Computed values

We ran PBEsol on HSE06 geometries on the fluorine–silicon complex (F_O–Si_Zr) in m-zirconium oxide (charge 0, spin 1/2, on the O site with 4 Zr at a mean 2.21 Å, about C1 symmetry, nucleus: O with 1 Si at 1.66 Å and 2 Zr at 2.13 to 2.22 Å, 1.66 Å from the atom with the most spin) (remark: this charge is never the stable one) and found that its isotropic ¹⁷O hyperfine coupling a is -59.4 MHz, its axial ¹⁷O hyperfine coupling b (A∥ = a + 2b) is -8.02 MHz, its quadrupole coupling eQVzz/h of ¹⁷O is -3.03 MHz and its net spin on the atom (in its Voronoi cell) is 0.052 electrons. We ran PBEsol on HSE06 geometries on the gallium–germanium complex (Ga_Si–Ge_Si) in alpha-quartz silicon dioxide (charge +1, spin 1, about C1 symmetry, nucleus: O with 2 Si at 1.59 to 1.64 Å, 4.09 Å from the atom with the most spin) (remark: not a gapped ground state in this method) and found that its isotropic ¹⁷O hyperfine coupling a is -2.78 MHz, its axial ¹⁷O hyperfine coupling b (A∥ = a + 2b) is -7.74 MHz, its quadrupole coupling eQVzz/h of ¹⁷O is -4.14 MHz and its net spin on the atom (in its Voronoi cell) is 0.095 electrons. We ran r2SCAN on HSE06 geometries on the lanthanum–tungsten complex (La_Hf–W_Hf) in monoclinic hafnium dioxide (charge -1, spin 1, about C1 symmetry, nucleus: O with 2 Hf at 2.05 to 2.09 Å and 1 W at 2.08 Å, 2.08 Å from the atom with the most spin) (remark: in a test radical the isotropic part was over 25% off the all-electron value) and found that its isotropic ¹⁷O hyperfine coupling a is -2.04 MHz and its axial ¹⁷O hyperfine coupling b (A∥ = a + 2b) is -2.49 MHz. We ran DD-PBE0 on HSE06 geometries on the hafnium–vacancy complex (Hf_Al–Va_Al) in theta-aluminium oxide (charge +1, spin 3/2, on the Al site with 4 O at a mean 1.77 Å and the Al site with 4 O at a mean 1.77 Å, about Cs symmetry, nucleus: O with 2 Al at 1.80 to 1.89 Å, with the most spin, mean of 2 alike) (remark: the ground state is unsure) and found that its isotropic ¹⁷O hyperfine coupling a is -19.6 MHz, its axial ¹⁷O hyperfine coupling b (A∥ = a + 2b) is -43.7 MHz, its quadrupole coupling eQVzz/h of ¹⁷O is -14.8 MHz and its net spin on the atom (in its Voronoi cell) is 0.866 electrons.